Calculated properties

Compound  Space group  System  Functional  Remark  Result
Ti2Ag  I4/mmm  T = 300 K  DFT-r2SCAN  -  phonon frequency below which 50% of the heat is carried 79 cm-1; phonon frequency below which 90% of the heat is carried 211 cm-1
SrP2O6  P21/c  n-type carriers  r2SCAN + spin-orbit coupling  -  max. power factor/τ (T = 300 K) 3.0 ×10¹⁰ W/(m K² s); max. power factor/τ (T = 600 K) 8.6 ×10¹⁰ W/(m K² s); max. power factor/τ (T = 900 K) 16 ×10¹⁰ W/(m K² s)
Bi2(SeO3)3  P21/c  T = 300 K  DFT-r2SCAN  -  phonon frequency below which 50% of the heat is carried 25 cm-1; phonon frequency below which 90% of the heat is carried 116 cm-1
MgIn2N2  R-3m  -  DFT-r2SCAN  -  average frequency weighted by the Mg partial VDOS 247 cm-1; average frequency weighted by the In partial VDOS 150 cm-1; average frequency weighted by the N partial VDOS 445 cm-1
CaAgAs  P-62m  p-type carriers  r2SCAN + spin-orbit coupling  The undoped crystal's own electrons and holes change the coefficient by 10 μV/K or more up to 10¹⁸ per cm³ at 300 K, up to 10¹⁹ at 600 K and up to 10¹⁹ at 900 K, and the second set's often at heavier doping and lower temperature too. Those values hang on the gap, and on giving electrons and holes the same relaxation time. r2SCAN usually makes a gap too narrow. HSE06 gives these bands a gap of 0.07 eV  thermoelectric power at 600 K and a carrier density of 1e+18 cm⁻³ 43 uV/K; thermoelectric power at 600 K and a carrier density of 1e+19 cm⁻³ 109 uV/K; thermoelectric power at 600 K and a carrier density of 1e+20 cm⁻³ 68 uV/K
CaCO3  P321  n-type carriers  HSE06 + spin-orbit coupling  -  thermoelectric power at 900 K and a carrier density of 1e+18 cm⁻³ -735 uV/K; thermoelectric power at 900 K and a carrier density of 1e+19 cm⁻³ -537 uV/K; thermoelectric power at 900 K and a carrier density of 1e+20 cm⁻³ -342 uV/K; thermoelectric power at 900 K and a carrier density of 1e+21 cm⁻³ -165 uV/K
NbVO4  C2/m  T = 600 K  r2SCAN+U  -  a-axis lattice thermal conductivity of a single 100 nm grain 3.9 W/mK; lattice thermal conductivity κ_L of an individual 100 nm crystallite along the b axis 6.8 W/mK; c-axis lattice thermal conductivity of a single 100 nm grain 4.0 W/mK
ErAgTe2  P-421m  -  r2SCAN+rVV10  -  rms atomic displacement of silver per Cartesian direction at 0 K 0.052 Å; rms atomic displacement of erbium per Cartesian direction at 0 K 0.037 Å; rms atomic displacement of tellurium per Cartesian direction at 0 K 0.040 Å
YAl3O6  C2/c  holes  HSE06 + spin-orbit coupling  -  max. power factor/τ (T = 300 K) 9.6 ×10¹⁰ W/(m K² s); max. power factor/τ (T = 600 K) 17 ×10¹⁰ W/(m K² s); max. power factor/τ (T = 900 K) 20 ×10¹⁰ W/(m K² s)
MnPSe4  C2/m  T = 300 K  r2SCAN+rVV10  metallic, and in good metals electrons carry most of the heat; the lattice part leaves out scattering by electrons, so may be too high  phonon thermal conductivity along the a axis 1.8 W/mK; κ_ph ∥ b 12 W/mK; lattice part of the thermal conductivity along c 15 W/mK
TlNbOBr4  C2  -  r2SCAN+rVV10  without LO-TO splitting  highest-frequency Γ mode without LO–TO splitting 694 cm-1
La2O2Te  I4/mmm  T = 600 K  DFT-r2SCAN  -  a-axis lattice thermal conductivity of a single 100 nm grain 3.7 W/mK; lattice thermal conductivity κ_L of an individual 100 nm crystallite along the b axis 3.7 W/mK; c-axis lattice thermal conductivity of a single 100 nm grain 1.4 W/mK